* ordered Al₀.₂₅In₀.₅Ga₀.₂₅N (P-42m): PBEsol G_Hill 75.95 GPa, Hill Young's modulus E_H 197.1 GPa, enthalpy of mixing ΔH_mix from the P-43m end members AlIn₃N₄ and AlGa₃N₄ 28.30 meV per atom, isotropic Poisson ratio (VRH) 0.298, H_V (empirical estimate) 11.47 GPa, polycrystalline longitudinal elastic wave velocity v_l 6.581 km/s